DFT results

B19 PtV (#51), +1.6% uniaxial strain along [010], other dimensions held
functional: MACE-MPA-0 (machine-learned potential)
remark: without LO-TO splitting
highest optical phonon frequency at Γ: 208 1/cm

GaIn2BSb2As2 (#25)
functional: DFT (r2SCAN)
remark: without LO-TO splitting
highest optical phonon frequency at Γ: 538 1/cm